Sc2InAlN4 in No. 166 (R-3m chemical order, 20% hetero-pairs) was studied in PBEsol, where its energy relative to the R-3m order with 40% unlike pairs equals -13.86 meV/atom.